formula; space group; case; theory; remark; result
Ge3Si3N8; C2; neutral Si interstitial, 28-atom cell, from the pure elements; LAK; doubtful: it includes the strain energy of another functional's geometry; formation energy 7.46 eV
Ti-Ni-Al compound TiNiAl₄; Amm2; (0 1 0) surface plane, film thickness 3.9 Å; LDA; -; DOS within ~0.2 eV of E_F 0.608 states/eV per atom